* Cr2SiO5 (P-1), temperature: 600: Boltzmann equation in the hybrid HSE06 (remark: without scattering by spins) orientation-averaged phonon thermal conductivity at 600 K calculated with the HSE06 hybrid functional 14.2 W m⁻¹ K⁻¹, lattice thermal conductivity along the least conductive direction at 600 K (BTE, HSE06) 13.02 W m⁻¹ K⁻¹, max-to-min anisotropy ratio of the phonon thermal conductivity at 600 K from HSE06 BTE calculations 1.24